With DFT-r2SCAN, we obtain for Rh2AuSn4(01-12) (R-3m) (outermost layer Sn, subsurface Au) an electron work function of 4.38 eV.